Simulation summary

Calculations on the reaction [C4H9S]* + AlEt3 → Et* + [C4H9S]AlEt2 (AlEt3 = triethylaluminium) at a full inhibitor layer of butanethiol (bound by BuSH → C4H9S* + ½ H2; 6.1 per nm²) on clean Cu(111) (simulation cell cross-section 1.48 nm²) with rev-vdW-DF2//r2SCAN+rVV10 (remark: not checked against measurements; a higher saddle may lie on the way; a surface atom is drawn up, over an unknown barrier; an inhibitor lifts off the surface, over an unknown barrier; an unconfirmed saddle) yield a TS energy relative to separated reactants of 1.52 eV and an activation energy E_a referenced to the adsorbed state of 1.98 eV.
With rev-vdW-DF2//r2SCAN+rVV10, we obtain for the reaction [C11H19O2]* + Mo(CO)6 → [C11H19O2]Mo(CO)5* + CO at a full inhibitor layer of 2,2,6,6-tetramethyl-3,5-heptanedione (enol) (bound by Hthd → C11H19O2* + ½ H2; 1.7 per nm²), less one molecule per cell, on clean (100)-oriented TiN surface (simulation cell cross-section 1.78 nm²) (remark: not checked against measurements; a lower path may exist; from a constrained structure, not a true saddle; its electronic state is in doubt) a TS energy relative to separated reactants of 2.76 eV and an activation energy E_a referenced to the adsorbed state of 3.83 eV.
Calculations on the reaction O-[C3H9Si]* + ZrCp(NMe2)3 → O-Zr(C5H5)(NMe2)2* + [C3H9Si]NMe2 (ZrCp(NMe2)3 = (cyclopentadienyl)tris(dimethylamido)zirconium) at a full inhibitor layer of (dimethylamino)trimethylsilane (bound by SiMe3(NMe2) + H* → SiC3H9* + C2H7N; 2.8 per nm²), less one molecule per cell, on a-SiO2 slab with 4.1 surface OH per nm² (simulation cell cross-section 1.45 nm²) with rev-vdW-DF2//r2SCAN+rVV10 (remark: not checked against measurements; a higher saddle may lie on the way; from a constrained structure, not a true saddle; one patch of a glass that a learned potential made; the slab has a lower form) yield a TS energy relative to separated reactants of 2.20 eV and an activation energy E_a referenced to the adsorbed state of 2.89 eV.
Calculations on the reaction Mo(cht)(CO)3 → C10H7MoO3* + H* (by C-H scission; Mo(cht)(CO)3 = tricarbonyl(cycloheptatriene)molybdenum) at a full inhibitor layer of butanal (bound by butanal → C4H7O* + ½ H2; 4.0 per nm²) on clean W(110) (simulation cell cross-section 1.48 nm²) with rev-vdW-DF2//r2SCAN+rVV10 (remark: not checked against measurements) yield a TS energy relative to separated reactants of 2.31 eV, an activation energy E_a referenced to the adsorbed state of 2.75 eV and a ΔE_TS, inhibited minus uninhibited surface, each at its best site of 7.56 eV.
Calculations on the reaction Ru(tmm)(CO)3 → Ru(tmm)(CO)2* + CO* (Ru(tmm)(CO)3 = tricarbonyl(trimethylenemethane)ruthenium) at a full inhibitor layer of butyltrihydroxysilane (bound by Si(nBu)(OH)3 → SiC4H11O3* + ½ H2; 5.1 per nm²), less one molecule per cell, on clean Ru(0001) (simulation cell cross-section 1.57 nm²) with r2SCAN+rVV10 (remark: not checked against measurements; the reference layer relaxed to a lower form; the top may be a constrained point on the way into the layer) yield a TS energy relative to separated reactants of 0.20 eV and a ΔE_TS, inhibited minus uninhibited surface, each at its best site of 4.14 eV.
With r2SCAN+rVV10, we obtain for the reaction [C4H9S]* + ZnEt2 → Et* + [C4H9S]ZnEt (ZnEt2 = diethylzinc) at a full inhibitor layer of butanethiol (bound by BuSH + OH* → C4H9S* + H2O; 3.3 per nm²) on a-HfO2 slab with 6.7 surface OH per nm² (simulation cell cross-section 1.19 nm²) (remark: not checked against measurements; from a constrained structure, not a true saddle; one patch of a glass that a learned potential made; the constraint may raise the top) a TS energy relative to separated reactants of -0.10 eV and an activation energy E_a referenced to the adsorbed state of 0.57 eV.